Computed values

At the r2SCAN+rVV10 level, Ba2MnNpS5 (space group No. 36) shows a sizes of spin moments (with spin-orbit coupling, Mn) of 4.02 μB and a sizes of spin moments (with spin-orbit coupling, Np) of 2.76 μB. According to r2SCAN+rVV10, CrSn3Se6 (space group No. 146) has a sizes of spin moments (with spin-orbit coupling, Cr) of 2.82 μB and a net spin moment (with spin-orbit coupling) of 2.19 μB per formula unit. According to DFT (r2SCAN), BaInOsO6 (space group No. 149) has a sizes of spin moments (with spin-orbit coupling, Os) of 0.34 μB. According to r2SCAN+rVV10, KAgIBr6 (space group No. 1) has a sizes of spin moments (with spin-orbit coupling, Ag) of 0.16 μB. At the r2SCAN+U level, ZnCrPuO6 (space group No. 163) shows a sizes of spin moments (with spin-orbit coupling, Cr) of 2.25 μB, a sizes of spin moments (with spin-orbit coupling, Pu) of 1.47 μB and a net spin moment (with spin-orbit coupling) of 3.93 μB per formula unit. According to r2SCAN+rVV10, NpS2Br2 (space group No. 12) has a sizes of spin moments (with spin-orbit coupling, Np) of 2.85 μB. According to DFT (r2SCAN), MnNi7As2Te2 (space group No. 139) has a sizes of spin moments (with spin-orbit coupling, Mn) of 3.64 μB and a net spin moment (with spin-orbit coupling) of 4.33 μB per formula unit. At the DFT (r2SCAN) level, YTa2CrC4 (space group No. 63) shows a sizes of spin moments (with spin-orbit coupling, Cr) of 0.64 μB. According to DFT (r2SCAN), NiRh5Pt4 (space group No. 123) has a sizes of spin moments (with spin-orbit coupling, Ni) of 0.90 μB and a net spin moment (with spin-orbit coupling) of 0.98 μB per formula unit. At the r2SCAN+rVV10 level, Tl3Np3ZrS8 (space group No. 166) shows a sizes of spin moments (with spin-orbit coupling, Np) of 3.42 μB and a net spin moment (with spin-orbit coupling) of 11.58 μB per formula unit. At the DFT (r2SCAN) level, LaGdIr2P2O2 (space group No. 99) shows a sizes of spin moments (with spin-orbit coupling, Gd) of 6.82 μB. According to DFT (r2SCAN), Mn2RuIr (space group No. 123) has a sizes of spin moments (with spin-orbit coupling, Mn) of 3.38 μB. According to r2SCAN+rVV10, Rb2AcPuS4 (space group No. 10) has a sizes of spin moments (with spin-orbit coupling, Pu) of 4.59 μB and a net spin moment (with spin-orbit coupling) of 4.85 μB per formula unit. At the DFT (r2SCAN) level, Ba2EuPuO6 (space group P21/c) shows a sizes of spin moments (with spin-orbit coupling, Eu) of 5.93 μB and a sizes of spin moments (with spin-orbit coupling, Pu) of 2.53 μB. At the DFT (r2SCAN) level, Sr2LaNpO6 (space group No. 14) shows a sizes of spin moments (with spin-orbit coupling, Np) of 1.68 μB. At the DFT (r2SCAN) level, Mg2UNb3N6 (space group No. 12) shows a sizes of spin moments (with spin-orbit coupling, U) of 0.78 μB. According to r2SCAN+rVV10, CmBr2Cl (space group Pm) has a sizes of spin moments (with spin-orbit coupling, Cm) of 6.62 μB. According to r2SCAN+rVV10, ZrVTe4 (space group P2/m) has a sizes of spin moments (with spin-orbit coupling, V) of 1.80 μB and a net spin moment (with spin-orbit coupling) of 1.55 μB per formula unit. According to r2SCAN+U, TlSr2PuBr8 (space group No. 10) has a sizes of spin moments (with spin-orbit coupling, Pu) of 4.65 μB and a net spin moment (with spin-orbit coupling) of 4.86 μB per formula unit. According to DFT (r2SCAN), Ti4VIr5 (space group No. 47) has a sizes of spin moments (with spin-orbit coupling, V) of 0.69 μB and a net spin moment (with spin-orbit coupling) of 0.44 μB per formula unit. At the r2SCAN+U level, BaBi2CoO2(PO4)2 (space group P21/c) shows a sizes of spin moments (with spin-orbit coupling, Co) of 2.63 μB and a net spin moment (with spin-orbit coupling) of 3.00 μB per formula unit. According to DFT (r2SCAN), Ba2Mn3Sb2O2 (space group No. 139) has a sizes of spin moments (with spin-orbit coupling, Mn) of 4.09 μB. According to r2SCAN+rVV10, CsZnNpTe3 (space group No. 63) has a sizes of spin moments (with spin-orbit coupling, Np) of 3.69 μB and a net spin moment (with spin-orbit coupling) of 3.88 μB per formula unit. According to r2SCAN+rVV10, Y6FeI10 (space group No. 2) has a sizes of spin moments (with spin-orbit coupling, Y) of 0.15 μB, a sizes of spin moments (with spin-orbit coupling, Fe) of 1.04 μB and a net spin moment (with spin-orbit coupling) of 2.00 μB per formula unit.